thermal ALD of Cu on Cu(111) from Cu(hfac)(cod), then O2, then H2, doses: 10 Pa for 2 s then 100 Pa for 10 s then 100 Pa for 10 s, with 5 s purges, cod: 1,5-cyclooctadiene, hfac: hexafluoroacetylacetonate by a mean-field microkinetic model on rev-vdW-DF2 (worse than guessing on published processes) (remark: this model missed its lab check; the precursor already loosens a ligand as it lands; the model has no sink for the precursor's carbon, so any that stays limits growth; saturation is unsure, as dense layers rebuild the surface; self-limited growth) → net Cu atom uptake per ALD cycle at 400 °C 3.4 atoms/nm²